Calculated properties

crystal	space group	functional	result
trigonal Ti3W3C2N4	P3m1, trigonal	DFT (LDA)	density 11.11 g/cm³; mean distance to the nearest neighbour 2.097 Å; lattice constant a 3.003 Å; lattice constant c 14.83 Å; mean distance from the W site to its 6 nearest neighbours 2.152 Å
orthorhombic TaNbAsP	Imm2, orthorhombic	MACE-MPA-0 (machine-learned potential)	volume 17 Å³/atom